Calculated properties

r2SCAN+rVV10 gives one Fe atom on a perfect, vacancy-free 1T-TiS$_2$ ML sheet (freestanding) (at its final position after adsorption) a Bader partial charge of iron of 0.77 e, a m$_{Hirshfeld}$(Fe) of 2.80 μB, a total spin moment of the cell of 2 μB, a minimum Fe–S distance of 2.17 Å and a minimum Fe–Ti distance of 2.77 Å.

r2SCAN meta-GGA predicts that Fe migration by the vacancy mechanism in NiSi [Pnma] (on Ni's site, paired with a vacancy of Ni, axes b < a < c) has a Q$_{Bader}$(Fe), lowest-energy state of -0.48 e, a Fe magnetic moment in the lowest-energy configuration of 0.0 μB, a relaxation volume in the lowest-energy state of -5.1 Å³, a nearest iron-silicon separation in the lowest-energy state of 2.24 Å and a nearest iron-nickel separation in the lowest-energy state of 2.65 Å.

r2SCAN meta-GGA predicts that Fe migration by the vacancy mechanism in TiN [Fm-3m] (on Ti's site, paired with a vacancy of Ti) has a Q$_{Bader}$(Fe), lowest-energy state of 1.24 e, a Fe magnetic moment in the lowest-energy configuration of 3.26 μB, a relaxation volume in the lowest-energy state of -3.3 Å³ and a nearest iron-nitrogen separation in the lowest-energy state of 2.13 Å.

r2SCAN meta-GGA predicts that Fe diffusing by the vacancy mechanism in cubic RuAl [Pm$\bar{3}$m] (occupying the Ru lattice site, associated with a missing Ru atom) has a Q$_{Bader}$(Fe), lowest-energy state of -0.15 e, a Fe magnetic moment in the lowest-energy configuration of 2.78 μB, a relaxation volume in the lowest-energy state of -0.6 Å³, a nearest iron-aluminum separation in the lowest-energy state of 2.63 Å and a nearest iron-ruthenium separation in the lowest-energy state of 2.75 Å.

r2SCAN meta-GGA gives amorphous SiO$_2$ with one added Fe atom (total cell charge +3, mean over cells of the lowest-energy site) (remark: a learned potential made the glass) a Bader partial charge of iron of 1.85 e and a total spin moment of the cell of 5 μB.

r2SCAN meta-GGA predicts that Fe substituting for Cd at the I2 intrinsic stacking fault on (0001) in hexagonal CdSe [P6$_3$mc] (q = +1) has a net atomic charge of Fe from Bader analysis, site nearest the fault plane of 1.14 e, a nearest-neighbour distance of Fe at the site closest to the fault plane of 2.434 Å, a Bader charge of Fe far from the fault of 1.14 e and a d$_{NN}$(Fe) far from the fault of 2.43 Å.

r2SCAN+rVV10 predicts that Fe adatom on free-standing graphene with a 21.8° tilt grain boundary of pentagon-heptagon pairs (at its final position after adsorption) has a Bader partial charge of iron of 0.88 e, a m$_{Hirshfeld}$(Fe) of 2.67 μB, a total spin moment of the cell of 2 μB and a minimum Fe–C distance of 2.11 Å.

r2SCAN meta-GGA gives a Fe atom occupying a Sc lattice site (FeSc) in cubic Al$_3$Sc [Pm$\bar{3}$m] a partial charge on iron from Bader analysis of -0.33 e, a Fe magnetic moment of 2.71 μB, a V$_{rel}$ of -8.8 Å³ and a minimum Fe-Al distance of 2.81 Å.